Simulation summary

LaScNb2O8 (C2) by SevenNet-l3i5 (machine-learned potential) → K0 129 GPa
MgCdZn2S4 (P3m1) by SevenNet-0 (machine-learned potential) → K0 59 GPa
ordered ZrS0.5Se1.5 (P3m1) by MACE-MPA-0+D3(BJ) (machine-learned potential) → K0 34 GPa
CoAl2 (I4/mmm) by SevenNet-0 (machine-learned potential) → K0 107 GPa